Computed values

r²SCAN gives CsRb₃AgSb (space group Cmcm) an enthalpy of formation of -0.3 eV/atom.